DFT results

Formula & Case & Theory & Remark & Result \\
\hline
amorphous-phase InGaZnO4 & O atom (neighbours Ga at 1.87 Å (which has 4 O), Ga at 1.90 Å (4 O), In at 2.13 Å (5 O); 2.42 Å from the defect) at an O vacancy (charge +2; the missing O was bonded to 3 In and 1 Ga; nearest metals In at 2.2 Å, Ga at 2.4 Å, In at 2.4 Å, In at 2.6 Å and Ga at 3.4 Å) & HSE06 on r2SCAN geometries & such values missed their lab check; a learned potential made the glass & C_Q (e²qQ/h) of ¹⁷O 7.15 MHz; asymmetry η_Q of the quadrupole coupling tensor 0.21 \\
amorphous SiO2 with 4.1 OH per nm² & N atom (in a molecule with no bond to the surface; bonded to 2 H and C; accepting an H bond from O) of intact adsorbed (3-aminopropyl)triethoxysilane, coverage 0.69 per nm² & r2SCAN+rVV10 & one small patch, and a learned potential made the glass; the surface is metastable, as it has a lower form & N–H bond length 1.02 Å; N–C bond length 1.47 Å; accepted H-bond length (H···acceptor, O donor) 1.51 Å; z coordinate relative to the highest non-hydrogen atom of the slab without adsorbate -0.4 Å \\